DFT results

[PBEsol] Janus SnSSe (space group P3m1), sheet, 2 layers (remark: doubtful): ionization energy = 6.36 eV
[PBE] Hf₂TaNbN₄ (space group P3m1, trigonal), W atom occupying a Ta lattice site (WTa), 1 in every 4 substituted: lattice constant a = 3.048 Å, lattice constant c = 11.08 Å, mean distance from the doped site to its 6 nearest neighbours = 2.202 Å, change in volume per atom = -0.362 %
[PBEsol] rhombohedral elemental bismuth, (0001) face, 15.5 Å thick: work function = 4.12 eV; vs observed: Bi (A7, R-3m): work function 4.28 eV (thermionic)
[SevenNet-l3i5 (machine-learned potential)] BiP₂V₃C₆, two-dimensional (2D) nanosheet: energy of formation = 0.54 eV/atom
[HSE06@PBE] W3MoSe8 (space group P-6m2), neutral Se vacancy (site 4 of 4), 36-atom cell: computed widest gap near the Fermi level = 1.175 eV, computed gap between filled and empty levels = 1.175 eV
[PBE0] ScInN2 (space group P3m1), Ge substituting for In (site 1 of 3), 1 in 9: computed gap between filled and empty levels = 0.000 eV
[LDA] CSi₃ (space group P3m1, trigonal), (112̄0) face, 6.7 Å thick: ionization energy = 4.79 eV
[PBEsol] KNi₂Se₂ (space group I4/mmm, tetragonal): density of states within about 0.2 eV of the Fermi level = 1.064 states/eV per atom
[LDA] B₃N₂P (space group P3m1, trigonal), S atom occupying a P lattice site (SP), 1 in every 4 substituted (remark: doubtful: it includes the strain energy of another functional's geometry): substitution energy = 0.64 eV
[r2SCAN] NiS, (001) film, about 14 Å thick, with O for the outermost S (remark: doubtful): work function = 5.37 eV
[PBE+D3] Al₂PAs (space group P4̄m2, tetragonal), neutral As monovacancy (VAs) (site 2 of 2), 24-atom supercell: computed gap between filled and empty levels = 0.000 eV
[PBE] FeSe (iron monoselenide), slab model of the (101̄0) surface, ~10 Å thick, outermost Se replaced by S: net moment = 1.03 μB/atom
[HSE03] AgP₂VSe₆ (space group C2, monoclinic), two-dimensional (2D) nanosheet, number of layers: 1 (remark: doubtful: this k-mesh is coarse for a metal): ionization energy = 5.99 eV
[PBEsol] Al3GaSb3Bi (space group Pmm2): computed widest gap near the Fermi level = 0.439 eV, computed gap between filled and empty levels = 0.439 eV
[PBE] Si₂GeN₄ (space group P2₁/m, monoclinic), (010) face, 6.0 Å thick: electron affinity = 4.69 eV
[PET-OMAD-S (machine-learned potential)] GeSiN₂O (space group Cm, monoclinic), (010) face, 7.5 Å thick: surface energy = 1.94 J/m2